Calculations on hcp Mg (P63/mmc) with LDA (remark: doubtful) yield a mean Fermi velocity of 9.388 10⁵ m/s.

Calculations on AuSn₃ (Pm3̄m, No. 221) with PBEsol yield a mean Fermi velocity of 9.414 10⁵ m/s, a shear modulus (Hill average) of 8.02 GPa, a Young's modulus (Hill average) of 23.19 GPa, an elastic constant C11 of 74.56 GPa, an elastic constant C12 of 69.40 GPa and an elastic constant C44 of 16.32 GPa.

Calculations on L12 Ag₃In (at 5 gigapascals) with r2SCAN+D3(BJ) yield a mean Fermi velocity of 13.20 10⁵ m/s.

With PBEsol, we obtain for alpha-Ta2C (P-3m1) (remark: doubtful) a mean Fermi velocity of 4.029 10⁵ m/s, a Drude plasma energy (mean over directions) of 3.424 eV, a Drude plasma energy (in the basal plane) of 3.312 eV and a Drude plasma energy (along c) of 3.638 eV.

With PBEsol, we obtain for Ag₂CuSn (I4̄m2, No. 119) (remark: doubtful) a mean Fermi velocity of 9.373 10⁵ m/s.

Calculations on RhAl3 (P-6m2) with vdW-DF2 (remark: doubtful) yield a mean Fermi velocity of 5.169 10⁵ m/s.

Calculations on hcp Re (P6₃/mmc, No. 194) (at 10 gigapascals) with rev-vdW-DF2 (remark: doubtful) yield a mean Fermi velocity of 5.211 10⁵ m/s.

With r²SCAN, we obtain for TiZrN2 (P-6m2) (on the lattice of HfZrN2) (remark: doubtful) a mean Fermi velocity of 3.745 10⁵ m/s.